Calculated properties

At the r2SCAN level, Ag3OF2 (C2/m, #12) shows a mh* (⊥ ab plane) of 1.2 mₑ, an effective mass of holes in the b direction of 2.8 mₑ and an effective hole mass parallel to a of 8.4 mₑ.
At the HSE06 level, Cs2CaThS4 (P2/m) shows a calculated energy gap of 2.97 eV.
At the r2SCAN level, La2AuO4 (I4/mmm, #139) shows an optical reflectivity R at 450 nm of 12 %, an optical reflectivity R at 550 nm of 6 %, an optical reflectivity R at 633 nm of 32 % and an optical reflectivity R at 650 nm of 43 %.
According to HSE06, Sn2SbO6 (P42/mnm, #136) has a calculated energy gap including spin-orbit interaction of 0.00 eV.
According to r2SCAN, Pd2PtCu3 (Cmmm, #65) has a D(EF) of 0.55 per eV per atom.
According to r²SCAN+U, Sr5Ca3Mn4Fe4O24 (Cm) has an E_f of -2.36 eV atom⁻¹.
According to r²SCAN+rVV10, Rb2AcBiSe4 (P2/m, #10) has a splitting of the top two valence bands of 0.20 eV.
According to r²SCAN+U, MgCd2NpO6 (P21/c, #14) has a calculated minimum direct band gap of 2.68 eV and a calculated energy gap including spin-orbit interaction of 2.33 eV.